Calculated properties

- Mg3CuO4 in Cmmm: r²SCAN total magnetic moment per atom 0.12 μ_B/atom
- Sc4TiAsTe2 in P2/m: PET-OMat-S (machine-learned potential) (remark: not the ground state) V/N 24.0 A^3/atom
- TaWN2 in P-3m1: r²SCAN ΔHf -0.66 eV per atom
- MnNi6In in P4/mmm, on the lattice of MnPd6In: GGA-PBEsol density of states within about 0.2 eV of the Fermi energy 1.183 states/eV per atom, spin polarization near the Fermi level -44.57 %, largest atomic spin magnetic moment 3.558 μ_B, MAE (positive for easy axis) 0.033 meV per atom, volumetric magnetocrystalline anisotropy Kmc (positive for easy axis, negative for easy plane) 0.357 MJ/m³, orbital moment m_orb of the most strongly magnetic element 0.015 μ_B